Calculated properties

Gd2S3-type Y2O3 | GGA-PBEsol (remark: doubtful) | directional harmonic mean hole mass ⟨1/mh*⟩⁻¹ 1.266 mₑ
AgGaSO (Pc), P1 order with 50% unlike pairs | GW (G0W0 from r2SCAN) | photon energy at which the absorption coefficient reaches 10 μm⁻¹ 3.300 eV | reflectivity at 589 nm 18.35 % | refractive index at 589 nm 2.498 | refractive index at 193 nm 2.444 | extinction coefficient k at 193 nm 1.198
Hf4IrNi3 (R-3m), on the lattice of Ti4IrNi3 | HSE | calculated bandgap 0.00 eV
Cr3Al2B2 (Cmmm) | optPBE-vdW (remark: not the ground state) | density of electronic states g(E) within roughly 0.2 eV on either side of the Fermi level 0.656 states/eV per atom | spin polarization near EF -17.62 % | maximum local spin moment 2.142 Bohr magnetons
Te2SeSO8 (Cm), +1% uniaxial strain along [010] | G0W0+BSE | EB of the lowest-lying direct exciton 0.471 eV | excitation energy of the lowest-lying bright excitonic state 4.245 eV | real part of the complex refractive index at 589 nm with excitonic effects 2.232
Au2ScInS4 (P2221) | r²SCAN | average electron effective mass 1.07 mₑ
LaY5Bi6 (C2/m), -1.6% uniaxial strain along [100] | GGA-PBEsol | volume per atom 31.0 A^3/atom
Au3Ag6In2 (C2/m) | HSE | calculated bandgap 0.00 eV